- Si-N cleavage reaction in the SiN_x wet etch by aqueous HF (model cluster SiF3-N(SiH3)2), +1 explicit H2O, [etchant] = 1 M, associative route: r2SCAN-D4/SMD//B3LYP-D4 (remark: this method missed its lab check; ωB97M-V's Si-N barriers are far below those from measured etch rates) largest free energy barrier at 25 °C measured from the reactants or any preceding minimum 56.2 kJ mol⁻¹, base-10 logarithm of the per-bond Eyring rate in s⁻¹ at 25 °C and an etchant concentration of 1 mol L⁻¹ 2.9
- BN (boron nitride) (F-43m), copper-on-boron substitution, charge +1, spin 3/2, about Td symmetry, nucleus: B with 4 N at 1.55 to 1.57 Å, 4.44 Å from the atom with the most spin, mean of 12 alike: r2SCAN on HSE06 geometries (remark: in a test radical the isotropic part was over 25% off the all-electron value) a_iso(¹¹B) -0.97 MHz, b(¹¹B) (A∥ = a + 2b) 0.27 MHz